{"formula": "CaPb2TeO6", "sg": "#12", "xc": "MS-PBEl", "electron band mass [m_e]": 0.42}